Computed values

[DD-PBE0 on HSE06 geometries] diamond (C), silicon-vacancy complex (V_C–Si_C), charge 0, spin 1, about D3d symmetry, nucleus: C with 4 C at 1.54 to 1.56 Å, 1.54 Å from the atom with the most spin, mean of 6 alike: A_iso(¹³C) = -3.62 MHz, b(¹³C) (where A∥ = a + 2b) = 0.47 MHz, local spin population from Voronoi analysis = 0.000 electrons
[PBEsol on HSE06 geometries] 4H-SiC, osmium atom occupying a silicon lattice site, 4H polytype, charge +1, spin 1/2, on the quasi-cubic site of Si, about Cs symmetry, nucleus: C with 3 Si at 1.90 Å and 1 Os at 1.97 Å, 1.97 Å from the atom with the most spin: A_iso(¹³C) = -6.02 MHz, b(¹³C) (where A∥ = a + 2b) = 3.59 MHz, local spin population from Voronoi analysis = 0.037 electrons